First-principles data

ordered Zr0.2Ti0.8N (C2/m) by DFT (PBEsol) => cell parameter a 10.05 Å, unit-cell parameter b 3.025 Å, length of lattice vector c 7.427 Å, density 5.957 g/cc, mean nearest-neighbour (NN) spacing 2.085 Å, lattice angle β of the conventional cell 119.4 °
CoPd (P-6m2) by DFT (PBEsol) => cell parameter a 2.653 Å, length of lattice vector c 4.186 Å, density 10.76 g/cc, mean nearest-neighbour (NN) spacing 2.594 Å, shortest interatomic distance d_min 2.594 Å
Sc3YAl2N6 (Cm), C dopant on a N site (C_N) (site 6 of 6), 16.7% C substitution by r2SCAN meta-GGA => cell parameter a 11.98 Å, unit-cell parameter b 3.545 Å, length of lattice vector c 7.794 Å, average distance from the dopant site to its 5 nearest neighbors 2.314 Å, relative variation of the volume per atom 3.155 %
CdZn4SSe4 (Cm) by DFT (PBEsol) => cell parameter a 6.927 Å, unit-cell parameter b 3.999 Å, length of lattice vector c 16.64 Å
Al2NP (P-4m2) by r2SCAN meta-GGA => cell parameter a 3.526 Å, length of lattice vector c 9.433 Å, density 2.802 g/cc, mean nearest-neighbour (NN) spacing 2.092 Å, shortest interatomic distance d_min 1.954 Å
NbMoN2 (P3m1) by DFT (PBE) => cell parameter a 2.901 Å, length of lattice vector c 11.52 Å
SnHfGe2 (R3m), As dopant on a Ge site (As_Ge) (next to 3 Hf and 1 Sn), 12.5% As substitution by DFT (PBE) => cell parameter a 4.336 Å, length of lattice vector c 21.61 Å, average distance from the dopant site to its 4 nearest neighbors 2.685 Å, relative variation of the volume per atom -0.628 %
CrTiCN (P4/mmm) by DFT-LDA (remark: not the ground state) => cell parameter a 2.944 Å, length of lattice vector c 4.055 Å, density 5.946 g/cc, mean nearest-neighbour (NN) spacing 2.028 Å, shortest interatomic distance d_min 2.028 Å
HgZn3S2Se2 (Amm2) by DFT (PBEsol) => cell parameter a 3.974 Å, unit-cell parameter b 7.924 Å, length of lattice vector c 11.27 Å
CuZnO2 (P-4m2), Ga dopant on a Zn site (Ga_Zn), 25% Ga-doped, under +1% (001) epitaxial strain by DFT-LDA => cell parameter a 3.204 Å, length of lattice vector c 8.686 Å, average distance from the dopant site to its 4 nearest neighbors 1.858 Å, relative variation of the volume per atom 0.721 %
ordered In0.25Al0.75As (I4/mmm), Si dopant on an Al site (Si_Al) (site 2 of 2), sublattice concentration 1/12 by DFT (PBEsol) => cell parameter a 5.368 Å, length of lattice vector c 10.72 Å, average distance from the dopant site to its 6 nearest neighbors 2.583 Å, relative variation of the volume per atom -0.297 %
Ge3Si5C4 (Pm) by r2SCAN meta-GGA => cell parameter a 4.871 Å, unit-cell parameter b 3.001 Å, length of lattice vector c 11.18 Å, density 4.132 g/cc, mean nearest-neighbour (NN) spacing 1.933 Å, lattice angle β of the conventional cell 92.28 °
TiMo3C2N2 (P-3m1), S dopant on a C site (S_C), sublattice concentration 1/8 by DFT (PBEsol) => cell parameter a 2.890 Å, length of lattice vector c 11.32 Å, average distance from the dopant site to its 6 nearest neighbors 2.284 Å, relative variation of the volume per atom 2.222 %
ordered Hg0.5Zn0.5S (Cm), +0.5% biaxial strain in the (10-10) plane, indexed on the ordered cell by DFT (PBEsol) => cell parameter a 6.801 Å, unit-cell parameter b 3.968 Å, length of lattice vector c 6.611 Å
BeTiNi2 (P4/mmm), W substituting for Ti, 12.5% W by DFT (PBEsol) => cell parameter a 2.590 Å, length of lattice vector c 6.373 Å, average distance from the dopant site to its 12 nearest neighbors 2.600 Å, relative variation of the volume per atom 0.038 %
WTaN2 (P-6m2) by DFT (PBEsol) => cell parameter a 2.884 Å, length of lattice vector c 5.736 Å